Calculated properties

GaBi3Se2Te4 (Imm2) by GGA-PBEsol => density of states within about 0.2 eV of the Fermi level 0.572 states/eV per atom
ordered In0.5Ga0.5P0.5Sb0.5 (P3m1, No. 156) by r²SCAN => lattice constant a 4.223 Å, lattice constant c 7.095 Å, density 5.111 g/cm³, mean distance to the nearest neighbour 2.565 Å
Ga2Al4P3As3 (Cm, No. 8) by HSE => computed smallest direct gap 2.193 eV
PbGe4SiN8 (I-4), +1.6% uniaxial strain along [001] by GGA-PBEsol => energy relative to the unstrained cell 1.098 meV/atom, uniaxial stress, positive in tension 2.010 GPa